Simulation summary

[HSE03+SOC] Zr3Au2Ga [P4/mmm]: volume = 19.1 Å³ per atom
[rev-vdW-DF2] TaNb3AsP3 [Pmm2, orthorhombic]: theoretical band gap = 0.00 eV
[HSE06] BaSrLa2Au8 [Immm, orthorhombic]: volume = 26.2 Å³ per atom
[r²SCAN+SOC] Ti3C2 [P-3m1, trigonal]: volume = 12.1 Å³ per atom
[PBEsol] MgSn2 [P-62m, hexagonal]: volume = 24.6 Å³ per atom
[revTPSS] VRuIr2O8 [Immm, orthorhombic] (remark: doubtful: it includes the strain energy of another functional's geometry): formation energy = -1.15 eV per atom
[PET-MAD-S 1.6 (machine-learned potential)] In2Al5As4P3 [R3m]: formation energy = -0.55 eV per atom
[PBEsol] TaNbV [Imma]: density of states within about 0.4 eV of the Fermi level = 1.070 states/eV per atom, shear modulus (Hill average) = 59.76 GPa, Young's modulus (Hill average) = 163.1 GPa, highest zone-centre vibration of the computed cell = 377.3 cm⁻¹, energy of mixing from TaV2 and TaNb2 in the Fd-3m structure = 26.32 meV/atom, Poisson's ratio (Hill average) = 0.364
[PBEsol] PtCu [Pmmn, orthorhombic]: volume = 13.4 Å³ per atom
[PBEsol] CoBi2O6 [P-31m, trigonal], +0.8% uniaxial deformation along [0001]: volume = 12.3 Å³ per atom
[LDA] Al4P3N [Pm-3m, cubic]: theoretical band gap = 0.00 eV
[r²SCAN] Si4GeSn3 [Cm, monoclinic]: lowest optical phonon at the zone centre (negative if imaginary) = 62.86 cm⁻¹
[WC] Pb2OSe [I-42d]: formation energy = -0.60 eV per atom
[r²SCAN] CoCrF6 [R-3], on the lattice of CoWF6: density of states within about 0.2 eV of the Fermi level = 1.048 states/eV per atom, spin polarisation near the Fermi level = -19.11 %, largest spin moment on one atom = 3.033 μB
[PBEsol] Rb4HClBr2 [P2/m, monoclinic], -3% uniaxial deformation along [001] (remark: without LO-TO splitting): highest zone-center phonon frequency = 457 cm⁻¹
[PET-OMat-S (machine-learned potential)] AlB4P5 [R3m]: bulk modulus = 124 GPa